First-principles data

Calculations on monoclinic Ta₃Nb₃As₃Sb₂P in C2, No. 5 with PET-OMat-S (machine-learned potential) yield a ΔHf of -0.40 eV per atom.
Calculations on tetragonal PtCu₂In in I-4m2, No. 119 with SevenNet-0 (machine-learned potential) yield a ΔHf of -0.20 eV per atom.
With WC, we obtain for tetragonal InAl₃As₄ in I-42m, No. 121 (remark: doubtful: it includes the strain energy of another functional's geometry) a ΔHf of -0.39 eV per atom.
Calculations on trigonal AgCu₃Pt₂ in P3m1, No. 156 with PET-OMat-S (machine-learned potential) yield a ΔHf of -0.07 eV per atom.
With HSE06, we obtain for orthorhombic TiIrCu in Cmcm, No. 63 a ΔHf of -0.55 eV per atom.
With PET-OMat-S (machine-learned potential), we obtain for cubic RhPtGe in F-43m, No. 216 a ΔHf of -0.46 eV per atom.
Calculations on trigonal V₃Ge₂Sn in P3m1, No. 156 with mBEEF (remark: doubtful: it includes the strain energy of another functional's geometry) yield a ΔHf of 0.33 eV per atom.
Calculations on trigonal YAgSeS in P3m1, No. 156 ((3,3) superlattice) with r²SCAN yield a ΔHf of -1.50 eV per atom.
Calculations on cubic Ta₂NbPt in Fm-3m, No. 225 with r²SCAN yield a ΔHf of -0.30 eV per atom.
Calculations on TiCuZnIn in F-43m with BEEF-vdW yield a ΔHf of 0.00 eV per atom.
Experiment gives Mg2Si (Fm-3m) a formation enthalpy of -63.59 kJ/mol, or -0.2197 eV/atom (cubic). Calculations on Mg2Si in Fm-3m with PET-OMAD-S (machine-learned potential) yield a ΔHf of -0.16 eV per atom.
Calculations on trigonal NbSnPtS₆ in P3m1, No. 156 with r2SCAN-L (remark: doubtful: it includes the strain energy of another functional's geometry) yield a ΔHf of -0.68 eV per atom.
Calculations on cubic TaVMoIr in F-43m, No. 216 with PET-OMat-S (machine-learned potential) yield a ΔHf of -0.34 eV per atom.
Calculations on monoclinic HgZn₅S₄Te₂ in Cm, No. 8 with PET-MAD-S 1.6 (machine-learned potential) yield a ΔHf of -0.69 eV per atom.
Calculations on monoclinic NaTlTeSe₄ in Cm, No. 8 with r²SCAN yield a ΔHf of -0.40 eV per atom.
Calculations on tetragonal HgCu₄ in I4/m, No. 87 with PET-OMAD-S (machine-learned potential) yield a ΔHf of 0.06 eV per atom.